Calculated properties

W4Nb3Ta (Pmmm) was studied in r2SCAN+SOC, where its density of electronic states g(E) within roughly 0.4 eV on either side of the Fermi level equals 0.723 states/eV per atom.
A Pb substitutional on Sn in SnAuNi2 (I4/mmm) (1 of 8 replaced) was studied in vdW-DF-C09, where its density of electronic states g(E) within roughly 0.4 eV on either side of the Fermi level equals 0.589 states/eV per atom.